Simulation summary

According to GGA-PBE, HB₃O₅ in P2₁ has an enthalpy of formation of -2.07 eV/atom.